* NbWSiP (space group Imm2, orthorhombic): PBEsol (remark: doubtful) ρ(300 K) 21.3 micro-ohm cm
* W, +0.75% uniaxial strain along [110]: PBEsol ρ(300 K) 5.2 micro-ohm cm [experiment: unstrained W (Im-3m): resistivity = 5.5 μΩ cm (bulk value)]
* Mg$_2$Y$_3$Ag (space group P4/mmm, tetragonal), on the lattice of Mg2Sc3Ag: PBEsol ρ(300 K) 44.5 micro-ohm cm
* SrAg$_2$Si$_2$ (space group I4/mmm, tetragonal), on the lattice of SrAg2Zn2: r2SCAN ρ(300 K) 16.8 micro-ohm cm
* VRh$_3$ (space group P6$_3$/mmc, hexagonal): r2SCAN ρ(300 K) 12.6 micro-ohm cm
* Y$_2$Pt$_3$PdAl$_2$ (space group P3m1, trigonal): PBEsol ρ(300 K) 18.4 micro-ohm cm
* HfGeS (space group P4/nmm, tetragonal): PBEsol ρ(300 K) 17.8 micro-ohm cm
* Sr2PtZn (space group R3m): r2SCAN ρ(300 K) 15.0 micro-ohm cm
* Rh$_2$CuGe (space group Fm$\bar{3}$m, cubic): PBEsol ρ(300 K) 5.6 micro-ohm cm
* Ta$_2$HfAsP$_2$ (space group Amm2, orthorhombic): r2SCAN ρ(300 K) 55.5 micro-ohm cm
* HfNi$_2$Si$_2$ (space group I4/mmm, tetragonal), -1% uniaxial strain along [001]: r2SCAN ρ(300 K) 12.2 micro-ohm cm
* Ag$_2$Ni$_3$In (space group R$\bar{3}$m, rhombohedral), on the lattice of Mg2Ni3In: r2SCAN ρ(300 K) 24.3 micro-ohm cm
* NiCu$_5$Sn$_2$ (space group Amm2, orthorhombic), on the lattice of AgCu5Sn2: PBEsol ρ(300 K) 15.8 micro-ohm cm
* Sr$_4$Ag$_2$N (space group I4/mmm, tetragonal): PBEsol ρ(300 K) 31.9 micro-ohm cm
* MoNb₅CN₅ (space group P3m1): PBEsol (remark: doubtful) ρ(300 K) 27.9 micro-ohm cm
* MgHfGa$_2$ (space group P4/mmm, tetragonal): r2SCAN ρ(300 K) 10.4 micro-ohm cm
* Ag$_3$Cu (space group I4/mmm, tetragonal), on the lattice of Pd3Cu: PBEsol ρ(300 K) 1.5 micro-ohm cm
* AgCu (space group Pmma): PBEsol ρ(300 K) 2.8 micro-ohm cm
* ZrPtSi2 (space group R-3m): PBEsol ρ(300 K) 20.6 micro-ohm cm
* YIr$_2$GeP (space group I4mm, tetragonal): PBEsol ρ(300 K) 22.0 micro-ohm cm
* Ta$_2$Co (space group I4/mcm, tetragonal): PBEsol ρ(300 K) 38.6 micro-ohm cm
* PtAuAg$_2$ (space group P$\bar{6}$m2, hexagonal): PBEsol ρ(300 K) 3.3 micro-ohm cm
* TaAlSi (space group P3212): PBEsol ρ(300 K) 32.0 micro-ohm cm
* YRu$_2$P$_2$ (space group I4/mmm, tetragonal): r2SCAN ρ(300 K) 21.4 micro-ohm cm